Computed values

thermal Ir ALD on Ir(100) with (EtCp)Ir(CHD) as the precursor and H2O as the co-reactant, doses: 10 Pa for 2 s then 100 Pa for 10 s, with 5 s purges, chd: 1,3-cyclohexadiene by a mean-field microkinetic model on RPBE//rev-vdW-DF2 (worse than guessing on published processes) (remark: this model missed its lab check; the model has no sink for the precursor's carbon, so any that stays limits growth; no growth of Ir; that may be false, as this functional puts deposition too far uphill) => net Ir GPC at 100 °C 0.00 atoms/nm², net Ir GPC at 200 °C 0.00 atoms/nm², net Ir GPC at 300 °C 0.00 atoms/nm², net Ir GPC at 400 °C 0.00 atoms/nm²